We ran r²SCAN+DMFT at 600 K with a U on the anions on orthorhombic V2HfO6 in Pbcn, orthorhombic (double counting: following, bands: r2scan, kelvin: 600, wavelength: 633) and found that its reflectance at 633 nm by DMFT is 12 %, its absorption coefficient at 633 nm by DMFT is 2.5 per μm, its photon energy at which an insulator's absorption reaches 5 per μm by DMFT is 1.6 eV and its solar absorptance of an insulator's 200 nm film by DMFT is 41 %. When monoclinic VHfO4 in P2/c, monoclinic (double counting: following, bands: r2scan, kelvin: 600, wavelength: 633) is calculated with r²SCAN+DMFT at 600 K with no U on the anions, the reflectance at 633 nm by DMFT is 18 %, the absorption coefficient at 633 nm by DMFT is 2.1 per μm, the photon energy at which an insulator's absorption reaches 5 per μm by DMFT is 3.3 eV and the solar absorptance of an insulator's 200 nm film by DMFT is 27 %.